Calculated properties

Calculations on the band of the antisymmetric Sn-N stretch of N bonded to two C and Sn (mixed with the skeletal bend at N bonded to two C and Sn; 2 modes per cell) at the reacting site after the step O-SiMe3* + Sn(NMe2)4 → O-Sn(NMe2)3* + SiMe3(NMe2) (earlier: SiMe3(NMe2) binds at O-H and loses NMe2 as HNMe2) on alpha-cristobalite SiO2 (101) surface carrying 4.9 × 10¹⁴ single silanols/cm² (computational cell 1.6 nm² in area) with PBEsol (remark: the product may have lower forms) yield a mean length of the stretching bonds of 2.050 Å.